* Ba2SbBr in R-3m: rSCAN formation energy -1.8 eV per atom